EuZnB5O10 (space group P21/c) / r²SCAN / electron effective mass along the b axis: 13 mₑ / c-axis electron effective mass: 36 mₑ
LiMnSnS4 (space group Imma) / r²SCAN / c-axis electron effective mass: 0.41 mₑ / electron mass parallel to the a-axis: 0.57 mₑ / electron effective mass along the b axis: 1.3 mₑ
monoclinic Rb₃Ce₂BiSe₆ (space group No. 12) / r2SCAN+rVV10 / electron mass parallel to the a-axis: 21 mₑ / electron effective mass along the b axis: 22 mₑ
rhombohedral Cs₂Re₂S₅ (space group No. 167) / r2SCAN+rVV10 / me* in the ab plane: 3.1 mₑ / c-axis electron effective mass: 2.4 mₑ
orthorhombic K₂Na₂Sb₂F₁₀·3H₂O (space group No. 63) / r²SCAN / electron effective mass along the b axis: 0.94 mₑ / electron mass parallel to the a-axis: 1.5 mₑ / c-axis electron effective mass: 2.4 mₑ
orthorhombic Cm₂(CN₂)NCl (space group No. 65) / r²SCAN / c-axis electron effective mass: 0.91 mₑ / electron mass parallel to the a-axis: 1.1 mₑ / electron effective mass along the b axis: 1.7 mₑ
orthorhombic SrLuCuSe₂S (space group No. 63) / r²SCAN / electron mass parallel to the a-axis: 0.32 mₑ / electron effective mass along the b axis: 0.66 mₑ / c-axis electron effective mass: 0.86 mₑ
monoclinic Ag₃GeP₇ (space group No. 11) / r²SCAN / me* (16° from c*): 0.32 mₑ / electron effective mass along the b axis: 0.38 mₑ / effective mass of electrons at an angle of 16° to the crystallographic a axis: 0.66 mₑ
trigonal Ag₂FeCrO₄ (space group No. 164) / r2SCAN+U / me* in the ab plane: 2.5 mₑ / c-axis electron effective mass: 0.38 mₑ
K2AuBr7 (space group I4/mmm) / r2SCAN+rVV10 / me* in the ab plane: 0.21 mₑ
orthorhombic Rb₃(O₂)F₂ (space group No. 71) / r²SCAN / electron mass parallel to the a-axis: 43 mₑ
rhombohedral Li₄CePu₃S₈ (space group No. 166) / r²SCAN / me* in the ab plane: 9.1 mₑ
GePS (space group Pnna) / r2SCAN+rVV10 / electron effective mass along the b axis: 0.69 mₑ / c-axis electron effective mass: 0.76 mₑ / electron mass parallel to the a-axis: 2.3 mₑ
rhombohedral AcNpN₃ (space group No. 167) / r²SCAN / me* in the ab plane: 0.86 mₑ / c-axis electron effective mass: 0.96 mₑ
monoclinic Tl₃Co₂PaO₆ (space group No. 12) / r2SCAN+U / electron mass parallel to the a-axis: 0.32 mₑ / electron effective mass along the b axis: 0.36 mₑ / electron effective mass perpendicular to the ab plane: 3.8 mₑ
orthorhombic Ca(NH₃)₂(BH₄)₂ (calcium borohydride diammoniate) (space group No. 60) / r2SCAN+rVV10 / electron mass parallel to the a-axis: 0.60 mₑ / c-axis electron effective mass: 0.87 mₑ / electron effective mass along the b axis: 0.92 mₑ